DFT results

When L11 NiCu (biaxially strained by -3.6% in the (0001) plane, cell otherwise fixed) is calculated with LDA (remark: doubtful), the magnetic moment per atom is 0.00 μB/atom.

We ran r²SCAN on TiRuO4 (space group P2_1/c) (biaxial ε_∥ = +3%, (010) plane) and found that its magnetic moment per atom is 0.33 μB/atom.

We ran PBE+U on Ca2FeAlO5 (space group Ima2) and found that its magnetic moment per atom is 0.00 μB/atom.

When Co3Pd (space group C2/m) (biaxial ε_∥ = +1.5%, (001) plane) is calculated with optB88-vdW, the magnetic moment per atom is 1.35 μB/atom.

When GdB6 (space group Pm-3m) is calculated with GGA-PBE, the magnetic moment per atom is 0.97 μB/atom.

When MnAu2 (space group I4/mmm) (biaxial ε_∥ = -1.5%, (001) plane) is calculated with AM05, the magnetic moment per atom is 1.32 μB/atom. In experiments on unstrained MnAu2 (tetragonal, I4/mmm), the saturation moment per atom is 1.13 μB (in a saturating field, field-induced ferromagnetic state, fields up to 300 kOe, pulsed-field magnetization).

We ran LDA on NbCrN2 (space group P4/mmm) (uniaxially strained by +3% along [100], zero transverse strain) and found that its magnetic moment per atom is 0.59 μB/atom.

When Fe4Co (space group Fmmm) (biaxial ε_∥ = +2%, (001) plane) is calculated with GGA-PBEsol, the magnetic moment per atom is 2.31 μB/atom.

When KVS2 (space group R3m) (in the KVSe2 lattice) is calculated with r²SCAN, the magnetic moment per atom is 0.50 μB/atom.

When KNa2Mn2F7 (space group I4/mmm) is calculated with PBE+U, the magnetic moment per atom is 0.00 μB/atom.

When a 2D slab of AgCrP2Se6 (uniaxial strain ε_yy = +1.2%, y in-plane and ⊥ shortest lattice vector) is calculated with HSE, the magnetic moment per atom is 0.30 μB/atom.

We ran GGA-PBEsol on a 2D slab of MnMgSSe (in the MnFeSSe lattice) and found that its magnetic moment per atom is 1.09 μB/atom.

When Ba5MoV4O15 (space group Cmmm) is calculated with r²SCAN, the magnetic moment per atom is 0.24 μB/atom.

When a 2D slab of NiO is calculated with WC, the magnetic moment per atom is 0.52 μB/atom.

We ran r²SCAN on FeCo2Pd (space group P4mm) (biaxial ε_∥ = +3.6%, (110) plane) and found that its magnetic moment per atom is 1.80 μB/atom.

When ScVBr6 (space group P-31m) is calculated with GGA-PBE, the magnetic moment per atom is 0.25 μB/atom.

When Fe3AlH (space group Pm-3m) is calculated with LDA, the magnetic moment per atom is 1.19 μB/atom.

When La2NiAl7 (space group I41md) is calculated with GGA-PBE, the magnetic moment per atom is 0.00 μB/atom.

We ran LDA on MnB2 (space group P6/mmm) and found that its magnetic moment per atom is 0.00 μB/atom. Measurements on it find a saturation moment per atom of 0.0833 μB (AlB2 type, bulk magnetic measurements).

We ran GGA-PBE on YFe2NiGa6 (space group Pmmn) and found that its magnetic moment per atom is 0.34 μB/atom.

When Fe2AsI (space group P-6m2) is calculated with r²SCAN+rVV10, the magnetic moment per atom is 1.33 μB/atom.

We ran LDA on MnCoGe (space group P63/mmc) (-2% biaxial strain in the (0001) plane) and found that its magnetic moment per atom is 1.00 μB/atom. In the lab, unstrained MnCoGe (Ni2In type, P63/mmc) shows a saturation moment per atom of 0.92 μB.

We ran vdW-DF-C09 on NiBr2 (space group R-3m) and found that its magnetic moment per atom is 0.67 μB/atom.

We ran rev-vdW-DF2 on monoclinic MnSb2S4 (space group C2/m) (-1.5% biaxial strain in the (001) plane) and found that its magnetic moment per atom is 0.71 μB/atom.

When Cu2CoGeS4 (space group I-42m) is calculated with GGA-PBEsol (remark: not the ground state), the magnetic moment per atom is 0.33 μB/atom.

We ran LAK on CoBC (space group P-6m2) and found that its magnetic moment per atom is 0.65 μB/atom.

We ran RPBE on AuCuMn2As2 (space group P-4m2) and found that its magnetic moment per atom is 1.17 μB/atom.

When bcc Fe (space group Im-3m) (+4.5% biaxial strain in the (111) plane, other dimensions held) is calculated with WC, the magnetic moment per atom is 2.22 μB/atom. As measured, unstrained Fe (Im-3m) has a saturation moment per atom of 2.2 μB (bulk).

When Ba6Y2Fe4O15 (space group C2) is calculated with PBE+U, the magnetic moment per atom is 0.00 μB/atom.

When Fe7CoPdNi5 (space group P4mm) (biaxial ε_∥ = -1%, (001) plane) is calculated with vdW-DF-C09, the magnetic moment per atom is 1.61 μB/atom.

When CaCr2P2O10 (space group Fddd) is calculated with PBE+U, the magnetic moment per atom is 0.27 μB/atom.

We ran GGA-PBEsol on Nb3Cr3C4 (space group P4mm) (external pressure of 2.5 GPa) (remark: doubtful) and found that its magnetic moment per atom is 0.08 μB/atom.